Simulation summary

r2SCAN gives GdNi₅ in P6/mmm a ⟨V_Bader⟩(Gd) of 15.9 Å³ and a ⟨V_Bader⟩(Ni) of 12.8 Å³.
r2SCAN predicts that Cr₃FeIr₁₂ in P4/mmm has a ⟨V_Bader⟩(Cr) of 8.7 Å³, a ⟨V_Bader⟩(Fe) of 9.1 Å³ and a ⟨V_Bader⟩(Ir) of 15.4 Å³.
r2SCAN gives MgZr₂Pd₃ in P4/mmm a ⟨V_Bader⟩(Mg) of 5.9 Å³, a ⟨V_Bader⟩(Zr) of 14.2 Å³ and a ⟨V_Bader⟩(Pd) of 24.1 Å³.
r2SCAN gives beta-uranyl sulfate in P2₁/c a ⟨V_Bader⟩(U) of 14.6 Å³, a ⟨V_Bader⟩(S) of 3.4 Å³ and a ⟨V_Bader⟩(O) of 16.5 Å³.
r2SCAN gives Sc₂Hf₂Zr₅ in C2/m a ⟨V_Bader⟩(Sc) of 14.4 Å³, a ⟨V_Bader⟩(Hf) of 25.3 Å³ and a ⟨V_Bader⟩(Zr) of 26.1 Å³.
r²SCAN+rVV10 predicts that La₄GaSe₂S in P2/m has a ⟨V_Bader⟩(La) of 23.9 Å³, a ⟨V_Bader⟩(Ga) of 34.7 Å³, a ⟨V_Bader⟩(Se) of 33.3 Å³ and a ⟨V_Bader⟩(S) of 29.7 Å³.
r²SCAN+rVV10 predicts that Cs₃PbGe₂Br₉ in P3̄m1 has a ⟨V_Bader⟩(Cs) of 41.1 Å³, a ⟨V_Bader⟩(Pb) of 23.6 Å³, a ⟨V_Bader⟩(Ge) of 16.7 Å³ and a ⟨V_Bader⟩(Br) of 38.9 Å³.
r²SCAN+U predicts that Ba₂MnScO₆ in Fm3̄m has a ⟨V_Bader⟩(Ba) of 20.8 Å³, a ⟨V_Bader⟩(Mn) of 6.7 Å³, a ⟨V_Bader⟩(Sc) of 8.3 Å³ and a ⟨V_Bader⟩(O) of 12.4 Å³.